Simulation summary

thermal Ru ALD on Ru(10-15) using Ru(C6H6)(chd) followed by NH3, doses: 10 Pa for 2 s then 100 Pa for 10 s, with 5 s purges, chd: 1,3-cyclohexadiene; a mean-field microkinetic model on RPBE//rev-vdW-DF2 (worse than guessing on published processes) (remark: this model missed its lab check; every site acts as a step edge in the model; the precursor already loosens a ligand as it lands; the model has no sink for the precursor's carbon, so any that stays limits growth; no growth of Ru, with solid C favoured; that may be false, as this functional puts deposition too far uphill; a gap in growth may be false, as a full layer can jam in the model); net Ru growth per cycle (300 °C) 0.00 atoms/nm²
thermal ALD of RuSi on Ru/Si-terminated CsCl-type RuSi(110) from Ru(Me-amd)2(CO)2, then SiH3N(CH3)2, doses: 10 Pa for 2 s then 100 Pa for 10 s, with 5 s purges, Me-amd: N,N'-dimethylacetamidinate; a mean-field microkinetic model on RPBE//rev-vdW-DF2 (worse than guessing on published processes) (remark: this model missed its lab check; growth from the precursor alone may be false; the model has no sink for the precursor's carbon, so any that stays limits growth; no growth of RuSi; that may be false, as this functional puts deposition too far uphill); net Ru growth per cycle (300 °C) 0.00 atoms/nm²; net Si growth per cycle (300 °C) 0.00 atoms/nm²; net Ru growth per cycle (400 °C) 0.00 atoms/nm²; net Si growth per cycle (400 °C) 0.00 atoms/nm²